DFT results

Crystal; Space group; System; Theory; Result
rhombohedral Ga2AlAs2Sb5; R3m, #160; -; MACE-MPA-0 (machine-learned potential); lowest Γ-point phonon frequency excluding acoustic modes (imaginary reported as negative) 28.53 1/cm
tetragonal ordered Mg0.5Hg0.5Se; I-42d, #122; -1% axial strain in the [001] direction; DFT (PBEsol); "E(ε) − E(0) 0.204 meV atom⁻¹; uniaxial stress σ (positive in tension) -0.235 GPa"
orthorhombic Pb2AlTaO6; Pmm2, #25; -; DFT (PBEsol); "mean electronic dielectric constant ε_∞ 6.700; direction-averaged n(0) 2.588"
rhombohedral BeZn3Te4; R3m, #160; [1-100], [0001] shear strain component = +4.5%; HSE06 hybrid DFT; calculated bandgap energy 2.50 eV